- SnMnS3 in #62: r2SCAN+rVV10 mean Bader atomic volume of manganese 9.3 Å^3, mean Bader atomic volume of tin 21.2 Å^3, mean Bader atomic volume of sulfur 23.3 Å^3